DFT results

low-density amorphous InGaZnO4 (5.24 g/cm³), O atom (bonded to 2 In and 2 Ga; 3.58 Å from the defect) at interstitial H (charge -1; as a hydroxyl; nearest metals Ga at 2.4 Å, Zn at 2.8 Å, In at 2.9 Å, Ga at 3.0 Å and Ga at 3.2 Å); r2SCAN meta-GGA (remark: not checked against measurements; a learned potential made the glass; it may ionize in a larger cell; metals trap two of the electrons, and in HSE06 such forms are almost never as stable as charge +1; includes a lasting rearrangement of the glass; without the cell's charged background, about 0.2 eV higher per unit of positive charge; with the core hole its sign may differ); O 1s XPS binding energy shift (initial-state approximation) referenced to the mean of all O sites in the defect-free film: 0.23 eV; defect-induced initial-state shift in the O 1s binding energy of the same atom: 0.03 eV